Calculated properties

With HSE06, we obtain for Al3Ni2 (I4/mmm) a density of states within about 0.4 eV of the Fermi level of 0.199 states/eV per atom.

Calculations on Al4ZnRh (I4_1/amd) with LDA yield a density of states within about 0.4 eV of the Fermi level of 0.369 states/eV per atom.

Calculations on Nb2TaP5 (Cmc2_1) with PBEsol yield a density of states within about 0.4 eV of the Fermi level of 0.449 states/eV per atom.

Calculations on Ni3CoZr8 (P422) with r2SCAN yield a density of states within about 0.4 eV of the Fermi level of 1.090 states/eV per atom, a highest zone-centre vibration of the computed cell of 204.4 cm⁻¹ and an energy of mixing from Zr2Co and Zr2Ni in the I4/mcm structure of 3.145 meV/atom.

Calculations on Nb2TaN3 (P-62c) with LDA yield a density of states within about 0.4 eV of the Fermi level of 0.161 states/eV per atom and an energy of mixing from TaN and NbN in the P-62m structure of -8.321 meV/atom.

Calculations on CdPd (Pmma) (constrained to the PdAg lattice) with LDA yield a density of states within about 0.4 eV of the Fermi level of 0.284 states/eV per atom.

Calculations on AlV3Nb2 (R-3m) with HISS yield a density of states within about 0.4 eV of the Fermi level of 0.766 states/eV per atom.

With r²SCAN+SOC, we obtain for Ag3Mg2Ba (P6/mmm) a density of states within about 0.4 eV of the Fermi level of 0.474 states/eV per atom.

Calculations on Ni4CaO8 (R-3m) (-0.5% uniaxial deformation along [0001]) with LDA yield a density of states within about 0.4 eV of the Fermi level of 0.542 states/eV per atom, a spin polarisation near the Fermi level of 25.43 % and a largest spin moment on one atom of 1.245 μB.

With r2SCAN, we obtain for CoGe2 (Cmce) (ε_biax = +3% in the (100) plane) a density of states within about 0.4 eV of the Fermi level of 0.446 states/eV per atom, an energy relative to the unstrained cell of 20.54 meV/atom and a mean in-plane stress, positive in tension of 7.260 GPa.

Calculations on ZrLu2P3 (I4/mmm) with r²SCAN+SOC yield a density of states within about 0.4 eV of the Fermi level of 0.250 states/eV per atom.

With rVV10, we obtain for Zr2PSe2 (C2/m) a density of states within about 0.4 eV of the Fermi level of 0.340 states/eV per atom and a highest zone-centre vibration of the computed cell of 353.6 cm⁻¹.

With BLYP, we obtain for NiCaC (P4_2/mmc) a density of states within about 0.4 eV of the Fermi level of 0.476 states/eV per atom.

Calculations on GaTa2B (Cm) with PBEsol yield a density of states within about 0.4 eV of the Fermi level of 0.316 states/eV per atom.

Calculations on Co2Rh2SrBaAs4 (C222) with r2SCAN yield a density of states within about 0.4 eV of the Fermi level of 0.720 states/eV per atom, a highest zone-centre vibration of the computed cell of 273.3 cm⁻¹ and an energy of mixing from SrRhCoAs2 and BaRhCoAs2 in the I-4m2 structure of 6.417 meV/atom.

Calculations on Nb3TaB3C (Cm) with r2SCAN yield a density of states within about 0.4 eV of the Fermi level of 0.311 states/eV per atom and a highest zone-centre vibration of the computed cell of 635.1 cm⁻¹.

With PBEsol, we obtain for Al5W (P6_322) a density of states within about 0.4 eV of the Fermi level of 0.186 states/eV per atom.

With LDA, we obtain for PdNb3 (Pm-3n) a density of states within about 0.4 eV of the Fermi level of 1.091 states/eV per atom.

With HSE06, we obtain for Ba3SrCu2O4Se2 (I4mm) a density of states within about 0.4 eV of the Fermi level of 0.238 states/eV per atom and an energy of mixing from Ba2CuO2Se and Sr2CuO2Se in the P4/mmm structure of 5.009 meV/atom.

With LDA, we obtain for Al2GaLa2Ge (Amm2) a density of states within about 0.4 eV of the Fermi level of 0.484 states/eV per atom.

Calculations on Cd2BaGe2 (Fmmm) with HSE06 yield a density of states within about 0.4 eV of the Fermi level of 0.232 states/eV per atom and a highest zone-centre vibration of the computed cell of 219.3 cm⁻¹.

Calculations on YZn2Si2 (P4/mmm) with optB88-vdW yield a density of states within about 0.4 eV of the Fermi level of 0.331 states/eV per atom.

With PBEsol, we obtain for Ga2ZnTi (C2/m) a density of states within about 0.4 eV of the Fermi level of 0.306 states/eV per atom.

With revTPSS, we obtain for orthorhombic Cu2GeSe3 (Imm2) a density of states within about 0.4 eV of the Fermi level of 0.188 states/eV per atom.